Calculated properties

LAK run on Zr2Se3S, 2D sheet (remark: doubtful: it includes the strain energy of another functional's geometry) finished: formation energy = -1.54 eV per atom
GGA-PBEsol run on trigonal Co2PdNi3 in #156 finished: formation energy = 0.07 eV per atom
GGA-PBE run on monoclinic MgZn5S6 in #8 finished: formation energy = -0.92 eV per atom
GGA-PBE run on hexagonal AgAu4In in #187 finished: formation energy = -0.06 eV per atom